Simulation summary

amorphous InGaZnO4, O atom (bonded to 2 In and 1 Ga; 3.32 Å from the defect) at an O vacancy (charge 0; the missing O was bonded to 1 In, 2 Ga and 1 Zn; nearest metals Ga at 1.5 Å, Ga at 1.7 Å, Zn at 2.2 Å, In at 2.4 Å and Ga at 3.5 Å)
functional: LAK on r2SCAN geometries
remark: such values missed their lab check; a learned potential made the glass; the sign means little, as η is near 1
¹⁷O quadrupole coupling C_Q (eQV_zz/h): 3.86 MHz

non-crystalline In–Ga–Zn oxide with [In]:[Ga]:[Zn] = 3:1:2, O atom (bonded to 2 In and 1 Ga; 2.71 Å from the defect) at an O vacancy holding two H (charge 0; as two H on metals; the missing O was bonded to 2 In and 1 Ga; nearest metals In at 1.8 Å, Ga at 2.1 Å, In at 2.4 Å, Ga at 3.1 Å and Zn at 3.4 Å)
functional: HSE06 on r2SCAN geometries
remark: such values missed their lab check; a learned potential made the glass; includes a lasting rearrangement of the glass
¹⁷O quadrupole coupling C_Q (eQV_zz/h): 5.75 MHz